DFT results

Within r2SCAN+rVV10, a 5-atom Mn cluster on bare CoSi2(111), ending in a Si-Co-Si trilayer (unreacted with the surface) (remark: this method missed its lab check; the heaped form may be barely stable, or a saddle; the flat form isn't level) is found to have an energy of the non-flat (heaped or upright) geometry referenced to the flat-lying geometry of 2.26 eV.
Within GGA-PBEsol, Ni_6 on single-layer MoTe2 (unreacted with the surface) (remark: the same calculation in r2SCAN+rVV10 missed its lab check; an atom lies within the surface; rests on an intact structure that is metastable against reacting with the surface; the flat form isn't level) is found to have an energy of the non-flat (heaped or upright) geometry referenced to the flat-lying geometry of -1.15 eV.
a 4-atom Mg cluster on Al(111) (unreacted with the surface) was studied in r2SCAN+rVV10 (remark: this method missed its lab check), where its energy of the non-flat (heaped or upright) geometry referenced to the flat-lying geometry equals 0.85 eV.
Within RPBE, Sb_n (n = 6) on O-precovered W(110) (½ ML O in threefold hollows, 2×1 periodicity) (unreacted with the surface) (remark: the same calculation in r2SCAN+rVV10 missed its lab check; the flat form isn't level) is found to have an energy of the non-flat (heaped or upright) geometry referenced to the flat-lying geometry of 0.28 eV.
Within GGA-PBEsol, Au_5 on clean InP(110) (unreacted with the surface) (remark: the same calculation in r2SCAN+rVV10 missed its lab check; may include a change of the surface itself; rests on an intact structure that is metastable against reacting with the surface; the flat form isn't level) is found to have an energy of the non-flat (heaped or upright) geometry referenced to the flat-lying geometry of 0.67 eV.
Within GGA-PBEsol, a 4-atom Nb cluster on Si(111), with one CH3 on each top Si atom (unreacted with the surface) (remark: the same calculation in r2SCAN+rVV10 missed its lab check; may include a change of the surface itself; rests on an intact structure that is metastable against reacting with the surface) is found to have an energy of the non-flat (heaped or upright) geometry referenced to the flat-lying geometry of -0.24 eV.
Nb_4 on clean GaN(10-10) (unreacted with the surface) was studied in HSE06+D3(BJ)//r2SCAN+rVV10 (remark: the same calculation in r2SCAN+rVV10 missed its lab check; the flat form isn't level), where its energy of the non-flat (heaped or upright) geometry referenced to the flat-lying geometry equals 1.58 eV.
Ni_2 on hydroxylated m-HfO2(-111) (2.3 terminal and 2.3 bridging OH groups per nm²) (unreacted with the surface) was studied in GGA-PBEsol (remark: the same calculation in r2SCAN+rVV10 missed its lab check; the heaped form may be barely stable, or a saddle), where its energy of the non-flat (heaped or upright) geometry referenced to the flat-lying geometry equals 1.56 eV.
Within rev-vdW-DF2, an adsorbed Au4 cluster on an α-cristobalite SiO2(101) slab with areal densities of 2.4 nm⁻² for OSi(CH3)3 and 2.4 nm⁻² for OH (unreacted with the surface) (remark: the same calculation in r2SCAN+rVV10 missed its lab check; may include a change of the surface itself; an atom lies within the surface; the flat form isn't level) is found to have an energy of the non-flat (heaped or upright) geometry referenced to the flat-lying geometry of 0.07 eV.
Within rev-vdW-DF2, a cluster of 3 Bi atoms on pristine, unpassivated wurtzite ZnO(10-10) (unreacted with the surface) (remark: the same calculation in r2SCAN+rVV10 missed its lab check) is found to have an energy of the non-flat (heaped or upright) geometry referenced to the flat-lying geometry of 0.94 eV.
Within r2SCAN+rVV10, Nb_5 on clean TiC(100) (unreacted with the surface) (remark: this method missed its lab check) is found to have an energy of the non-flat (heaped or upright) geometry referenced to the flat-lying geometry of 0.55 eV.
Within rev-vdW-DF2, Mn_4 on clean GaAs(110) (unreacted with the surface) (remark: the same calculation in r2SCAN+rVV10 missed its lab check; an atom lies within the surface; may include a change of the surface itself; rests on an intact structure that is metastable against reacting with the surface; its magnetic state differs between methods; the flat form isn't level) is found to have an energy of the non-flat (heaped or upright) geometry referenced to the flat-lying geometry of 0.24 eV.
Co_5 on clean AlN(10-10) (unreacted with the surface) was studied in rev-vdW-DF2 (remark: the same calculation in r2SCAN+rVV10 missed its lab check), where its energy of the non-flat (heaped or upright) geometry referenced to the flat-lying geometry equals 0.84 eV.
adsorbed Sn cluster of size n = 4 on Rh(111) (unreacted with the surface) was studied in r2SCAN+rVV10 (remark: this method missed its lab check; the program warned about an electronic state; the slab's magnetism may be an artefact), where its energy of the non-flat (heaped or upright) geometry referenced to the flat-lying geometry equals 1.95 eV.
Within rev-vdW-DF2, a 4-atom Nb cluster on monolayer WS2 (unreacted with the surface) (remark: the same calculation in r2SCAN+rVV10 missed its lab check) is found to have an energy of the non-flat (heaped or upright) geometry referenced to the flat-lying geometry of -0.66 eV.
a 4-atom In cluster on bare β-Mo2N(001) (unreacted with the surface) was studied in RPBE (remark: the same calculation in r2SCAN+rVV10 missed its lab check), where its energy of the non-flat (heaped or upright) geometry referenced to the flat-lying geometry equals 0.36 eV.
Bi_6 on ML 1T-PtSe2 (unreacted with the surface) was studied in rev-vdW-DF2 (remark: the same calculation in r2SCAN+rVV10 missed its lab check), where its energy of the non-flat (heaped or upright) geometry referenced to the flat-lying geometry equals -1.68 eV.
adsorbed Zn cluster of size n = 6 on Cu(100) (unreacted with the surface) was studied in RPBE (remark: the same calculation in r2SCAN+rVV10 missed its lab check; a larger cell may hold a lower, longer shape), where its energy of the non-flat (heaped or upright) geometry referenced to the flat-lying geometry equals 0.41 eV.
a 6-atom Sb cluster on TiN(111), with a full layer of O in the places of the next N (unreacted with the surface) was studied in r2SCAN+rVV10 (remark: this method missed its lab check; an idealized termination; the flat form isn't level), where its energy of the non-flat (heaped or upright) geometry referenced to the flat-lying geometry equals -1.88 eV.
Within RPBE, a 4-atom Ag cluster on bare RuO2(110) (unreacted with the surface) (remark: the same calculation in r2SCAN+rVV10 missed its lab check; the slab's magnetism may be an artefact) is found to have an energy of the non-flat (heaped or upright) geometry referenced to the flat-lying geometry of 0.02 eV.
Within GGA-PBEsol, Zn_5 on clean MgO(100) (unreacted with the surface) (remark: the same calculation in r2SCAN+rVV10 missed its lab check; a larger cell may hold a lower, longer shape) is found to have an energy of the non-flat (heaped or upright) geometry referenced to the flat-lying geometry of -0.25 eV.
Within r2SCAN+rVV10, a 2-atom Zn cluster on Ag(111) (unreacted with the surface) (remark: this method missed its lab check) is found to have an energy of the non-flat (heaped or upright) geometry referenced to the flat-lying geometry of 0.71 eV.
a 6-atom Mo cluster on bare α-MoO3(010) (unreacted with the surface) was studied in rev-vdW-DF2 (remark: the same calculation in r2SCAN+rVV10 missed its lab check; an atom lies within the surface; a larger cell may hold a lower, longer shape), where its energy of the non-flat (heaped or upright) geometry referenced to the flat-lying geometry equals -0.36 eV.
Within GGA-PBEsol, In_5 on ML 1T-SnS2 (unreacted with the surface) (remark: the same calculation in r2SCAN+rVV10 missed its lab check) is found to have an energy of the non-flat (heaped or upright) geometry referenced to the flat-lying geometry of 0.09 eV.